According to scalar-relativistic MP2, an isolated As⁰–Ba⁰ atom pair (head-on approach along the lowest potential curve found, at the stated c.m. energy) (remark: not checked against measurements; less sure, as one determinant describes the pair poorly) has a turning-point distance for a collision energy of 10 eV of 1.782 Å and a turning-point distance for a collision energy of 30 eV of 1.514 Å.

At the transition-state theory on r²SCAN+rVV10 level, the reaction [C2H3O2]* + HfCl4 → Cl* + [C2H3O2]HfCl3* at a full inhibitor layer of acetic acid (bound by AcOH + OH* → C2H3O2* + H2O; 4.1 per nm²), less one molecule per cell, on amorphous TiO2 with 4.1 OH per nm² (1.46 nm² cell, gas at 10 Pa) (remark: not checked against measurements; one patch of a glass that a learned potential made; the product can fall back, so it assumes a further step that takes 1 s; with estimated vibrations) shows a log10 of the net turnover frequency in s⁻¹ at 150 °C, neglecting competing reactions of 2.0, a log10 of the net turnover frequency in s⁻¹ at 250 °C, neglecting competing reactions of 0.2 and a log10 of the net turnover frequency in s⁻¹ at 350 °C, neglecting competing reactions of -2.0.

At the PBEsol ΔSCF on r²SCAN+rVV10 geometries level, a surface Ru atom (bonded to 6 Al and 4 Ru, and to Cl of the adsorbate; 0.1 Å above the adsorbate-free surface's top heavy atom; one of 4 alike) beside intact adsorbed WCl6 on bare RuAl(110) surface (surface concentration Γ = 1.00 nm⁻²) (remark: its lab check passed, but had no case like this; at best metastable, as a reacted form is lower) shows a Ru 3d5/2 binding energy shift relative to the substrate peak of -0.06 eV.

According to r²SCAN+rVV10//rev-vdW-DF2, adsorbed Mo(HCl)(NH2) on β-phase Mo2N(001) with a mixed Mo–N termination (remark: the same calculation in rev-vdW-DF2 missed its lab check; some starts fell apart, so it may be short-lived) has a formation energy ΔEf with respect to solid molybdenum and gaseous HCl, NH3 and H2 of -0.01 eV.

At the HSE06//r²SCAN+rVV10 level, the removal of one surface atom as InH(g) on InP(110) slab, initially bare, with H surface coverage of 8.2 atoms per square nanometre (simulation cell with a 1.47 nm² cross-section parallel to the surface) (remark: not checked against measurements; an upper bound) shows a minimum removal energy over the sites sampled, any ligands coming from the surface of 3.92 eV.

According to HSE06, interstitial H in amorphous In-Ga-Zn oxide (In:Ga:Zn = 1:2:1) (32 sampled sites that can trap electrons, Fermi level at the conduction band minimum) (remark: a learned potential made the glass) has a fraction of sites where charge state +1 has the lowest formation energy of 94 % and a fraction of sites where charge state -1 has the lowest formation energy of 6 %.

According to ωB97M-V//ωB97X-D3(BJ), the gas-phase ion-pair formation e⁻ + ZnMe(NiPr2) → Zn(NiPr2)⁺ + CH3⁻ + e⁻ (remark: not checked against measurements; a ground state's spin is unsure) has a thermochemical threshold Eth(0 K) of 10.23 eV.

According to RPBE//rev-vdW-DF2, splitting of Ni(CO)4* into Ni(CO)3* + CO* on the mixed nickel/silicon-terminated NiSi(111) surface (remark: this method puts whole depositions too far uphill) has a ΔE of reaction with adsorbates at infinite separation of -1.04 eV.

According to r²SCAN+rVV10, the reaction Ga(C2H5)2* → GaH(C2H5)* + C2H4(g) (β-hydride elimination; the group's β H atom goes to the Ga atom that bore the alkyl) at the two atoms of one dimer (Si-Ga(C2H5)2 and Si-H) on otherwise H-passivated Si(001)-(2 × 1) surface (calculated in a cell of 2.36 square nanometers) (remark: the saddle covers only part of the step) has a μz(TS) − μz(initial surface) per cell with z pointing out of the surface of 0.06 e Å, a transition-state Hirshfeld charge of the reacting gallium atom of 0.23 e and a transition-state Hirshfeld charge of the reacting hydrogen atom of -0.07 e.

According to HSE06 on r²SCAN+rVV10 geometries, scandium-doped AlN, rocksalt phase, doping level 45.8% of cation sites (fully relaxed Al26Sc22N48 supercell, one special quasi-random structure) (remark: the same calculation in r2SCAN+rVV10 missed its lab check) has a relative energy (wurtzite phase = 0) of 27.6 meV per formula unit.

At the r²SCAN+rVV10 level, the reaction [C6H5S]* + HfCp(NMe2)3 → NMe2* + [C6H5S]Hf(C5H5)(NMe2)2 (HfCp(NMe2)3 = (cyclopentadienyl)tris(dimethylamido)hafnium) at a full inhibitor layer of benzenethiol (bound by PhSH → C6H5S* + ½ H2; 5.4 per nm²), less one molecule per cell, on bare Cu(111) (1.48 nm² cell) (remark: not checked against measurements; a surface atom is drawn up, over an unknown barrier; the separated products may be too high) shows a reaction energy from the separated reactants to the separated products of 2.82 eV.

At the LDA level, monoclinic (P21/c) ZrO2 with Si on 12.5% of the cation sites, with the dopants filling adjacent cation planes in turn, normal to the polar phase's c axis (stress-free, Zr28Si4O64 cell) (remark: the monoclinic phase is strongly distorted) shows a mean strain-clamped static permittivity, electronic plus ionic of 19.7, a smallest principal component of the clamped static dielectric tensor of 16.8, a second-largest principal static permittivity at constant strain of 19.1 and a largest eigenvalue of the static dielectric tensor at fixed strain of 23.4.

According to r2SCAN, a Zn atom (bonded to 4 O; 3.75 Å from the defect) at an O vacancy holding one H (charge +1; as H on metal; the missing O was bonded to 3 Ga; nearest metals Ga at 1.8 Å, Ga at 2.0 Å, Ga at 2.3 Å, Ga at 3.3 Å and Zn at 3.4 Å) in amorphous Ga-Zn-O with Ga:Zn = 2:1 (remark: such values missed their lab check; a learned potential made the glass) has an electric quadrupole interaction constant C_Q(⁶⁷Zn) of -9.8 MHz and an asymmetry ηQ of the quadrupole coupling tensor of 0.04.

According to r²SCAN + one-dimensional multiphonon theory with HSE06 coupling, manganese at a substitutional site in diamond-cubic Ge (M_tot = 4 μ_B at q = -1, M_tot = 5 μ_B at q = -2) (remark: the carrier changes its orbital on the way; from an extrapolated curve; other routes probably dominate; such values missed their lab check badly, and real capture can be far faster) has a direct nonradiative multiphonon hole capture cross section at T = 300 K, initial charge state -2 of 7.7e-23 cm².

According to harmonic transition-state theory on optB88-vdW//rev-vdW-DF2, the reaction PhEt* → cyclo[C(CH2CH2)CHCHCHCHCH]* + H* on Ru(10-15) (PhEt: ethylbenzene) (remark: the same calculation in rev-vdW-DF2 missed its lab check on barriers) has a log10 of the rate constant of the forward reaction in s⁻¹ at 200 °C of 8.7, a log10 of the rate constant of the forward reaction in s⁻¹ at 300 °C of 9.4, a log10 of the rate constant of the forward reaction in s⁻¹ at 400 °C of 9.8, a log₁₀(k_−1/s⁻¹), reverse step, per site with θ = 1 for each reacting adsorbate, T = 300 °C of 6.1 and a reactive sticking coefficient at 300 °C (log10) of 0.0.

According to one-shot HSE06 on r²SCAN+rVV10 orbitals and geometries, a free-standing (001) film of 6 cation layers cut from monoclinic (P21/c) Hf0.5Zr0.5O2 (Hf and Zr in alternate planes, with 2 × (O replaced by 2 F) on each face per 27 Å² cell) (remark: not checked against measurements; the k-mesh can miss a band edge) has a mean electron affinity χ of the two faces, referenced to the bulk conduction band minimum of 4.65 eV.